DFT results

| Compound | Symmetry | System | Method | Remark | Result | expt. |
|---|---|---|---|---|---|---|
| YScPd | P-62m | (10-10) surface, 18.3 Å film | r2SCAN+SOC | - | density of states N(E) averaged over approximately EF ± 0.2 eV 1.122 states/eV per atom | - |
| Rb2VF2Cl4 | No. 12 | - | HSE06 | - | ΔEf -2.25 eV per atom | - |
| ScZr3Ru4 | No. 166 | - | r2SCAN | - | V/N 17.1 A^3/atom | - |
| HfTiSnS6 | No. 146 | 2D form, 1 monolayer | LDA | - | hole effective mass (harmonic mean over directions) 0.235 m_e | - |
| fergusonite yttrium niobate | - | - | HLE16 | - | calculated bandgap energy 3.58 eV | band gap = 4.1 eV |
| BaMgAu | No. 129 | (100) surface, d_slab = 13.4 Å | HSE06 | doubtful | density of states N(E) averaged over approximately EF ± 0.2 eV 0.696 states/eV per atom | - |
| SnZnGe2O6 | C2/c | - | r2SCAN | - | V/N 14.6 A^3/atom | - |
| VCu2 | No. 71 | - | r2SCAN | - | density of states N(E) averaged over approximately EF ± 0.4 eV 0.769 states/eV per atom | - |
| Cs2PbBr4 | No. 12 | - | PBEsol | doubtful | electron band mass 0.63 m_e | - |
| Sn7SiGe8 | No. 8 | - | PBEsol | - | density of states N(E) averaged over approximately EF ± 0.4 eV 0.152 states/eV per atom | - |
| Pt4CuSn | No. 12 | - | MACE-MPA-0 (machine-learned potential) | - | ΔEf -0.23 eV per atom | - |
| LiCaGaN2 | No. 14 | (010) surface, d_slab = 6.9 Å | PBEsol+D3 | doubtful: it includes the strain energy of another functional's geometry | surface energy σ 1.80 J/m^2 | - |
| Ga3AlN3As | No. 8 | Si incorporated on the Ga sublattice (next to 4 N), 16.7% Si substitution | v2-sregTM | - | density of states N(E) averaged over approximately EF ± 0.4 eV 0.083 states/eV per atom | - |
| RbZnI3 | No. 12 | (001) surface, d_slab = 17.5 Å | LDA | doubtful: it includes the strain energy of another functional's geometry | surface energy σ 0.09 J/m^2 | - |
| Ba2Sr2SO3 | No. 139 | - | HSE06 | - | density 4.849 g/cm³; ⟨dNN⟩ 2.628 Å; a-axis length 5.808 Å; length of lattice vector c 10.76 Å; mean O–neighbor distance (6 nearest neighbors) 2.811 Å; mean S–neighbor distance (6 nearest neighbors) 2.911 Å | - |
| Cs2TeCl4Br2 | No. 139 | (100) surface, d_slab = 15.1 Å | PBEsol+D3(BJ) | - | valence band maximum below the vacuum level 6.27 eV | - |
| In2Al3PAs4 | No. 8 | (010) surface, d_slab = 4.1 Å | HSE12 | - | E_vac − E_CBM 3.32 eV | - |
| ScV2AlO6 | No. 146 | Si incorporated on the Al sublattice, 1 in every 4 substituted | r2SCAN+rVV10 | doubtful: the average over energy may be far from the value at the Fermi level itself, and can even change the other way | density of states N(E) averaged over approximately EF ± 0.4 eV 0.239 states/eV per atom | - |
| Ni3Fe3Cu2 | No. 65 | - | PBEsol | - | mean Fe–neighbor distance (12 nearest neighbors) 2.495 Å | - |
| TiTa2B4 | No. 71 | W incorporated on the Ta sublattice, 1 in every 10 substituted | r2SCAN | - | substitution energy 0.86 eV | - |
| Y4CSn2 | No. 139 | (100) surface, d_slab = 11.8 Å | r2SCAN | - | ⟨dNN⟩ 2.656 Å; film thickness measured between the outermost atomic centers 9.886 Å; shortest interatomic distance d_min 2.362 Å | - |
| CaV2Ga4 | No. 139 | (101) surface, d_slab = 4.0 Å | HSE06 | - | calculated bandgap energy 0.00 eV | - |
| CoNi2Cu2 | No. 5 | - | SOGGA | - | density of states N(E) averaged over approximately EF ± 0.4 eV 1.083 states/eV per atom; spin polarization near the Fermi level -55.55 %; maximum site-projected spin moment 1.699 Bohr magnetons | - |
| Ti3MoAl2 | No. 164 | (10-10) surface, d_slab = 11.6 Å | EAM (force field) | - | surface energy σ 1.34 J/m^2 | - |